[r2SCAN] Ga2HgSc3 (P4/mmm): minimum optical phonon frequency ω_min at the Γ point (imaginary modes negative) = 66.66 cm-1
[r2SCAN] AlGa2In2As5 (Imm2), lattice fixed to that of In2Ga2AlSb5: nearest-neighbor distance averaged over all atoms = 2.684 Å, average As-site bond length (4 nearest neighbors) = 2.733 Å
[rSCAN] Ag2AuSc (I4/mmm): ΔEf = -0.39 eV per atom
[PBEsol] Al2In6O (Fm-3m): bulk modulus B0 = 49 GPa
[PBEsol] GaLaAlCa (F-43m): electron-phonon resistivity at 300 K = 50.5 μΩ cm
[r2SCAN] MoNb (C2/m): electron-phonon coupling constant λ = 0.326, electron mean free path (EMFP) at 300 K = 12.29 nm
[r2SCAN] SrAg2Se2 (P-3m1): average volume per atom = 24.9 Å3/atom
[optPBE-vdW] Ga3NiZr2 (R-3m): average volume per atom = 16.5 Å3/atom